Relaxed structures from a DFT study of CH3CHCH2 adsorbed on Al/Rh-terminated RhAl(110) precovered with 5.9 Al(CH3) per nm²

They can include metastable forms and reference structures, such as a clean host or a free molecule. Learned potentials proposed many of the starting structures, and made any amorphous part.

A slab (Al38C9H24Rh32), relaxed in rev-vdW-DF2 with the first 32 atoms held:
103
Lattice="10.3569 0 0 -3.4523 9.7646 0 0 0 27.5" pbc="T T F"
Rh 0.863 1.221 6
Al 3.452 1.221 6
Rh 6.042 1.221 6
Al 8.631 1.221 6
Al 0 3.662 6
Rh 2.589 3.662 6
Al 5.178 3.662 6
Rh 7.768 3.662 6
Rh -0.863 6.103 6
Al 1.726 6.103 6
Rh 4.315 6.103 6
Al 6.905 6.103 6
Al -1.726 8.544 6
Rh 0.863 8.544 6
Al 3.452 8.544 6
Rh 6.042 8.544 6
Al 0 0 8.114
Rh 2.589 0 8.114
Al 5.178 0 8.114
Rh 7.768 0 8.114
Rh -0.863 2.441 8.114
Al 1.726 2.441 8.114
Rh 4.315 2.441 8.114
Al 6.905 2.441 8.114
Al -1.726 4.882 8.114
Rh 0.863 4.882 8.114
Al 3.452 4.882 8.114
Rh 6.042 4.882 8.114
Rh -2.589 7.324 8.114
Al 0 7.324 8.114
Rh 2.589 7.324 8.114
Al 5.179 7.324 8.114
Rh 0.883 1.205 10.213
Al 3.445 1.226 10.227
Rh 6.033 1.223 10.236
Al 8.633 1.219 10.213
Al 5.175 3.663 10.223
Rh 7.753 3.677 10.213
Al 1.713 6.084 10.239
Rh 4.335 6.085 10.204
Al 6.911 6.097 10.227
Al -1.721 8.539 10.228
Rh 6.052 8.54 10.237
Rh 0.838 8.563 10.209
Al 3.454 8.551 10.199
Al 0.01 3.679 10.257
Rh 2.587 3.666 10.256
Rh -0.862 6.096 10.264
Al 5.162 0.009 12.321
Al 6.931 2.428 12.284
Rh 9.463 2.387 12.3
Al 1.638 2.462 12.315
Al 3.438 4.939 12.348
Al 0.071 7.321 12.317
Al 5.151 7.33 12.277
Rh 2.617 7.376 12.256
Al -3.44 9.753 12.318
Rh 2.587 0.003 12.45
Rh 4.301 2.454 12.429
Al -1.7 4.817 12.37
Rh 6.037 4.881 12.431
Rh -2.577 7.307 12.441
Rh 4.309 9.757 12.44
Rh 0.883 4.915 12.529
Al 8.769 1.247 14.307
Al 5.39 3.511 14.348
Al 3.311 8.453 14.288
Al 3.303 1.345 14.362
Al 6.682 6.246 14.353
Al -1.598 8.441 14.369
C 1.707 4.649 14.552
H 2.664 5.161 14.72
C 0.509 5.396 14.696
H 0.636 6.477 14.841
H 1.69 3.62 14.925
H -1.606 5.217 15.22
H -0.679 3.705 15.302
C -0.622 4.787 15.479
C 5.925 3.185 16.228
C 6.148 6.534 16.241
C 2.929 8.418 16.223
C 9.092 1.099 16.251
C 2.944 1.657 16.287
C -1.281 8.212 16.31
H 6.966 3.505 16.397
H 5.105 6.215 16.401
H 9.513 0.103 16.474
H 1.891 1.433 16.518
H 5.853 2.116 16.484
H 2.416 7.484 16.506
H 6.223 7.594 16.526
H 2.256 9.255 16.482
H -0.551 1.851 16.623
H 3.137 2.701 16.574
H -0.474 4.97 16.559
H -1.495 7.189 16.647
H -0.229 8.434 16.554
H 8.166 1.195 16.84
H 3.56 1.019 16.941
H 5.297 3.734 16.947
H 6.772 5.963 16.946
H 3.827 8.516 16.851
H -1.902 8.892 16.914

A slab (Al38C9H24Rh32), relaxed in rev-vdW-DF2 with the first 32 atoms held:
103
Lattice="10.3569 0 0 -3.4523 9.7646 0 0 0 27.5" pbc="T T F"
Rh 0.863 1.221 6
Al 3.452 1.221 6
Rh 6.042 1.221 6
Al 8.631 1.221 6
Al 0 3.662 6
Rh 2.589 3.662 6
Al 5.178 3.662 6
Rh 7.768 3.662 6
Rh -0.863 6.103 6
Al 1.726 6.103 6
Rh 4.315 6.103 6
Al 6.905 6.103 6
Al -1.726 8.544 6
Rh 0.863 8.544 6
Al 3.452 8.544 6
Rh 6.042 8.544 6
Al 0 0 8.114
Rh 2.589 0 8.114
Al 5.178 0 8.114
Rh 7.768 0 8.114
Rh -0.863 2.441 8.114
Al 1.726 2.441 8.114
Rh 4.315 2.441 8.114
Al 6.905 2.441 8.114
Al -1.726 4.882 8.114
Rh 0.863 4.882 8.114
Al 3.452 4.882 8.114
Rh 6.042 4.882 8.114
Rh -2.589 7.324 8.114
Al 0 7.324 8.114
Rh 2.589 7.324 8.114
Al 5.179 7.324 8.114
Al 3.452 1.22 10.248
Rh 6.041 1.221 10.25
Al 8.631 1.221 10.245
Rh 2.613 3.646 10.225
Rh 7.793 3.647 10.224
Al -0.003 3.663 10.226
Al 5.175 3.663 10.226
Rh -0.863 6.103 10.199
Al 1.724 6.104 10.207
Rh 4.315 6.103 10.196
Al 6.907 6.103 10.207
Al -1.722 8.544 10.227
Al 3.455 8.543 10.225
Rh 0.837 8.56 10.226
Rh 6.019 8.56 10.223
Rh 0.864 1.221 10.253
Al 1.736 2.449 12.336
Al 6.9 2.461 12.324
Rh 0.831 4.851 12.288
Rh 6.01 4.853 12.287
Rh -2.556 7.356 12.288
Rh 2.62 7.353 12.288
Al 1.73 9.746 12.329
Al 6.895 9.757 12.335
Al 3.385 4.94 12.376
Al 8.569 4.939 12.393
Al 0.061 7.267 12.396
Al 5.247 7.266 12.369
Rh 4.311 2.45 12.483
Rh 9.487 2.45 12.478
Rh -0.857 9.757 12.486
Rh 4.32 9.758 12.476
Al 0.133 3.83 14.319
Al 5.245 3.888 14.324
Al 3.404 8.318 14.316
Al -1.868 8.375 14.323
Al 3.52 1.178 14.401
Al 8.556 1.27 14.393
C 0.371 4.011 16.262
C 5.324 4.218 16.262
C 3.386 7.983 16.253
C -2.156 8.181 16.262
C 3.691 1.078 16.364
C 8.366 1.386 16.352
H 5.723 5.231 16.438
H 3.079 6.941 16.439
H 7.316 7.546 16.434
H 1.242 4.651 16.477
H 3.563 0.051 16.737
H 7.404 0.971 16.689
H 4.673 1.446 16.699
H 8.434 2.426 16.705
H 4.335 4.154 16.743
H -0.511 4.487 16.723
H -1.297 7.687 16.747
H 4.377 8.133 16.713
H 0.525 3.045 16.769
H 5.989 3.504 16.774
H 2.674 8.64 16.779
H -2.315 9.143 16.776
H 9.161 0.814 16.861
H 2.928 1.706 16.856
H 0.88 7.141 18.047
C 0.958 6.614 19.014
H 0.163 5.856 19.057
C 2.313 6.004 19.18
H 3.16 6.699 19.165
C 2.554 4.7 19.334
H 1.741 3.97 19.35
H 3.568 4.316 19.452
H 0.763 7.369 19.793

A slab (Al38C9H24Rh32), relaxed in rev-vdW-DF2 with the first 32 atoms held:
103
Lattice="10.3569 0 0 -3.4523 9.7646 0 0 0 27.5" pbc="T T F"
Rh 0.863 1.221 6
Al 3.452 1.221 6
Rh 6.042 1.221 6
Al 8.631 1.221 6
Al 0 3.662 6
Rh 2.589 3.662 6
Al 5.178 3.662 6
Rh 7.768 3.662 6
Rh -0.863 6.103 6
Al 1.726 6.103 6
Rh 4.315 6.103 6
Al 6.905 6.103 6
Al -1.726 8.544 6
Rh 0.863 8.544 6
Al 3.452 8.544 6
Rh 6.042 8.544 6
Al 0 0 8.114
Rh 2.589 0 8.114
Al 5.178 0 8.114
Rh 7.768 0 8.114
Rh -0.863 2.441 8.114
Al 1.726 2.441 8.114
Rh 4.315 2.441 8.114
Al 6.905 2.441 8.114
Al -1.726 4.882 8.114
Rh 0.863 4.882 8.114
Al 3.452 4.882 8.114
Rh 6.042 4.882 8.114
Rh -2.589 7.324 8.114
Al 0 7.324 8.114
Rh 2.589 7.324 8.114
Al 5.179 7.324 8.114
Al 3.452 1.221 10.223
Rh 6.069 1.207 10.225
Rh 7.789 3.64 10.225
Al 0.001 3.662 10.224
Rh 2.593 3.667 10.194
Al 5.174 3.664 10.205
Rh -0.884 6.124 10.226
Al 1.73 6.1 10.206
Rh 4.311 6.098 10.194
Al 6.904 6.103 10.223
Al 3.452 8.543 10.223
Rh 0.836 8.556 10.225
Rh 0.858 1.214 10.253
Al 8.63 1.221 10.255
Al -1.726 8.543 10.255
Rh 6.046 8.551 10.253
Al 5.178 -0.001 12.324
Rh 4.29 2.427 12.288
Al 1.739 2.458 12.304
Al -1.726 4.882 12.324
Rh 0.858 4.853 12.29
Rh 6.046 4.91 12.288
Rh 2.614 7.336 12.289
Al 5.166 7.305 12.303
Al 0 0 12.378
Al 6.825 2.497 12.379
Al 0.079 7.268 12.382
Rh 7.762 0.009 12.482
Rh 9.483 2.443 12.481
Al 3.452 4.882 12.479
Rh -2.579 7.321 12.483
Rh -0.858 9.756 12.482
Al 3.556 1.42 14.315
Al 0.157 3.819 14.317
Al 6.749 5.939 14.314
Al 3.354 8.341 14.313
Al 8.508 1.306 14.402
Al -1.611 8.463 14.402
C 8.282 1.48 16.349
C 3.679 1.711 16.257
C 0.394 4.017 16.261
C 6.51 5.726 16.257
C 3.249 8.041 16.257
H 3.986 2.752 16.448
H 5.618 5.107 16.447
H 2.981 6.99 16.449
C -1.388 8.326 16.354
H 1.307 4.604 16.456
H 8.255 2.541 16.645
H 7.35 1.008 16.694
H 4.442 1.055 16.711
H -0.452 4.566 16.709
H 7.372 5.207 16.71
H -1.538 7.296 16.71
H -0.378 8.647 16.653
H 2.469 8.671 16.718
H 2.731 1.527 16.784
H 0.48 3.055 16.79
H 6.386 6.682 16.788
H 4.196 8.257 16.777
H 9.117 1.013 16.898
H -2.104 8.973 16.889
H 5.842 8.447 18.662
H 2.007 0.414 19.216
C 1.101 1.02 19.296
H 1.227 2.103 19.278
C -0.104 0.458 19.42
H 7.463 8.168 19.358
H 9.373 1.106 19.499
C 6.537 8.751 19.463
H 6.052 8.464 20.411

A slab (Al38C9H24Rh32), relaxed in rev-vdW-DF2 with the first 32 atoms held:
103
Lattice="10.3569 0 0 -3.4523 9.7646 0 0 0 27.5" pbc="T T F"
Rh 0.863 1.221 6
Al 3.452 1.221 6
Rh 6.042 1.221 6
Al 8.631 1.221 6
Al 0 3.662 6
Rh 2.589 3.662 6
Al 5.178 3.662 6
Rh 7.768 3.662 6
Rh -0.863 6.103 6
Al 1.726 6.103 6
Rh 4.315 6.103 6
Al 6.905 6.103 6
Al -1.726 8.544 6
Rh 0.863 8.544 6
Al 3.452 8.544 6
Rh 6.042 8.544 6
Al 0 0 8.114
Rh 2.589 0 8.114
Al 5.178 0 8.114
Rh 7.768 0 8.114
Rh -0.863 2.441 8.114
Al 1.726 2.441 8.114
Rh 4.315 2.441 8.114
Al 6.905 2.441 8.114
Al -1.726 4.882 8.114
Rh 0.863 4.882 8.114
Al 3.452 4.882 8.114
Rh 6.042 4.882 8.114
Rh -2.589 7.324 8.114
Al 0 7.324 8.114
Rh 2.589 7.324 8.114
Al 5.179 7.324 8.114
Al 3.453 1.219 10.246
Al 8.631 1.221 10.247
Rh 2.613 3.645 10.222
Rh 7.793 3.647 10.226
Al -0.004 3.662 10.226
Al 5.176 3.663 10.226
Rh -0.863 6.103 10.199
Al 1.725 6.104 10.207
Rh 4.316 6.103 10.197
Al 6.907 6.102 10.207
Al -1.723 8.543 10.227
Al 3.456 8.543 10.226
Rh 0.838 8.559 10.226
Rh 6.018 8.56 10.225
Rh 0.863 1.219 10.252
Rh 6.042 1.22 10.25
Al 1.738 2.446 12.328
Al 6.902 2.461 12.327
Rh 0.832 4.851 12.284
Rh 6.011 4.852 12.289
Rh -2.557 7.354 12.288
Rh 2.622 7.354 12.29
Al 1.731 9.745 12.326
Al 6.896 9.757 12.337
Al 3.385 4.939 12.371
Al 8.572 4.938 12.401
Al 0.062 7.266 12.394
Al 5.246 7.266 12.374
Rh -0.867 2.45 12.479
Rh 4.311 2.447 12.479
Rh -0.857 9.753 12.483
Rh 4.322 9.759 12.484
Al 0.166 3.815 14.317
Al 5.231 3.888 14.32
Al 3.394 8.321 14.324
Al -1.863 8.37 14.323
Al 3.529 1.168 14.396
Al 8.562 1.275 14.399
C 0.527 3.938 16.245
C 5.269 4.21 16.259
C 3.342 7.995 16.264
C -2.131 8.161 16.263
C 3.726 1.037 16.355
C 8.397 1.405 16.361
H 1.413 4.573 16.409
H 2.997 6.964 16.45
H 7.344 7.523 16.437
H 5.585 5.247 16.451
H 7.438 0.994 16.713
H 4.7 1.428 16.687
H 8.473 2.446 16.71
H 0.718 2.952 16.699
H 4.286 4.056 16.733
H -1.266 7.66 16.732
H 4.329 8.116 16.737
H 0.184 9.762 16.703
H 5.99 3.547 16.764
H -0.316 4.391 16.791
H 2.644 8.677 16.776
H -2.283 9.117 16.789
H 9.197 0.831 16.861
H 2.948 1.626 16.871
H 7.546 5.886 18.714
C 7.809 4.879 19.041
H 7.002 4.142 19.07
H -0.058 2.813 19.202
C -1.301 4.559 19.393
H -0.525 5.332 19.352
H 8.668 2.486 19.849
C -0.858 3.206 19.851
H -0.438 3.251 20.869

A slab (Al38C9H24Rh32), relaxed in rev-vdW-DF2 with the first 32 atoms held:
103
Lattice="10.3569 0 0 -3.4523 9.7646 0 0 0 27.5" pbc="T T F"
Rh 0.863 1.221 6
Al 3.452 1.221 6
Rh 6.042 1.221 6
Al 8.631 1.221 6
Al 0 3.662 6
Rh 2.589 3.662 6
Al 5.178 3.662 6
Rh 7.768 3.662 6
Rh -0.863 6.103 6
Al 1.726 6.103 6
Rh 4.315 6.103 6
Al 6.905 6.103 6
Al -1.726 8.544 6
Rh 0.863 8.544 6
Al 3.452 8.544 6
Rh 6.042 8.544 6
Al 0 0 8.114
Rh 2.589 0 8.114
Al 5.178 0 8.114
Rh 7.768 0 8.114
Rh -0.863 2.441 8.114
Al 1.726 2.441 8.114
Rh 4.315 2.441 8.114
Al 6.905 2.441 8.114
Al -1.726 4.882 8.114
Rh 0.863 4.882 8.114
Al 3.452 4.882 8.114
Rh 6.042 4.882 8.114
Rh -2.589 7.324 8.114
Al 0 7.324 8.114
Rh 2.589 7.324 8.114
Al 5.179 7.324 8.114
Al 3.451 1.224 10.227
Rh 6.022 1.238 10.224
Al -0.016 3.643 10.233
Rh 2.618 3.646 10.207
Al 5.189 3.655 10.237
Rh -0.89 6.115 10.2
Al 1.732 6.11 10.194
Rh 4.323 6.091 10.237
Al 6.908 6.096 10.224
Al -1.732 8.549 10.221
Al 3.452 8.548 10.214
Rh 6.06 8.534 10.209
Rh 0.861 8.553 10.232
Rh 0.86 1.218 10.254
Al 8.644 1.236 10.262
Rh 7.771 3.658 10.27
Rh 0.893 4.934 12.241
Al 5.166 0.01 12.32
Al 1.702 2.501 12.299
Al 3.455 4.874 12.313
Al 0.013 7.305 12.27
Al 5.153 7.343 12.277
Rh 4.278 9.716 12.306
Rh 2.573 -0.001 12.426
Al 10.282 -0.001 12.364
Al 6.95 2.376 12.358
Al -1.668 4.896 12.364
Rh 2.58 7.316 12.438
Rh 7.764 7.325 12.415
Rh 4.305 2.444 12.473
Rh -0.825 2.474 12.52
Rh 6.062 4.875 12.453
Al 1.674 5.938 14.279
Al 6.69 6.282 14.349
Al -1.527 8.389 14.339
Al 3.432 8.67 14.311
Al 3.32 1.275 14.375
Al 5.213 3.66 14.394
C 0.106 2.289 14.508
H 1.003 2.904 14.654
C 9.196 2.901 14.686
H -1.162 3.989 14.846
H 0.214 1.264 14.879
H 7.135 2.313 15.181
H 8.357 1.062 15.395
C 8.178 2.141 15.489
C 1.729 5.538 16.211
C 6.171 6.83 16.184
C -1.084 7.965 16.224
C 3.14 8.95 16.247
C 2.913 1.44 16.309
H 6.239 7.925 16.288
H 6.01 0.114 16.381
C 5.314 3.66 16.377
H 1.356 4.518 16.404
H 5.135 6.533 16.41
H -1.126 6.878 16.399
H -0.072 8.315 16.481
H 1.953 0.961 16.553
H 8.245 2.427 16.555
H 2.841 2.498 16.602
H 2.757 5.599 16.604
H 6.233 4.151 16.727
H 2.576 8.131 16.717
H 5.31 2.637 16.78
H 4.464 4.192 16.83
H 1.114 6.231 16.804
H 4.078 9.075 16.809
H 3.679 0.975 16.948
H -1.78 8.435 16.937
H 6.811 6.392 16.965
